Task: estimate the DFT (PBEsol) result for substitutional Hf on the Ta site (site 1 of 3) in Ta6MoC7 [C2/m, monoclinic] (site fraction 1/18).
Answer: energy of substitution -0.8 eV

Q: What does DFT (PBEsol) give for P substituting for C in Sc8C3Se3O [R-3m] (1 in 6)?
A: The energy of substitution is -0.9 eV.